First-principles data

When La6O8(O2) in Cm is calculated with DFT (r2SCAN), the density is 6.48 g/cm³ and the cohesive energy is 6.66 eV/atom. We ran DFT-PBE on BaLaIr$_4$ in F$\bar{4}$3m and found that its volume is 19.9 Å³ per atom. We ran r²SCAN+rVV10 on Ca$_3$PN in Pnma and found that its formation energy is -1.28 eV per atom. When Ti on 2-plane AlP on GaP(110) is calculated with LDA, the electron barrier is 1.87 eV, the work of separation is 2.51 J/m² and the pinning slope S is 0.11.